Formula & Symmetry & Method & Remark & Energy of mixing from Sn2GeSiO8 and Pb2GeSiO8 in the Pmmm structure [meV/atom] \\
\hline
SnPbGeSiO8 & Pmmm & DFT-HSE06 & doubtful: it includes the strain energy of another functional's geometry & -7.618 \\